Computed values

| Crystal | System | Method | Remark | ⁷¹Ga quadrupole coupling constant (C_Q) [MHz] | Quadrupolar asymmetry |
|---|---|---|---|---|---|
| InGaZnO4 (amorphous, low density, 4.75 g/cm³) | Ga atom (bonded to 4 O; 3.09 Å from the defect) at interstitial H (charge -1; as a hydroxyl; nearest metals Ga at 2.3 Å, Zn at 2.4 Å, In at 2.6 Å, Zn at 2.9 Å and In at 3.0 Å) | r²SCAN | such values missed their lab check; a learned potential made the glass; metals trap two of the electrons, and in HSE06 such forms are almost never as stable as charge +1; the sign means little, as η is near 1 | 14.0 | 0.98 |